Calculated properties

With hybrid DFT (HSE06), we obtain for the (11-20) surface of KClF2 (R-3m) (8.6 Å film) an electron affinity of 2.30 eV.
With DFT (PBEsol), we obtain for the (10-10) surface of RbNiBr3 (P63/mmc) (6.3 Å film) (remark: not the ground state) an electron affinity of 4.05 eV.
Calculations on a nanosheet of Mg₂SeI₂ (P3̄m1, #164) (1-layer slab) with HISS+SOC yield an electron affinity of 3.11 eV.
Calculations on a (100) slab of Cd₃SSeTe (Imm2, #44) (thickness t = 8.7 Å) with DFT (PBEsol) yield an electron affinity of 4.24 eV.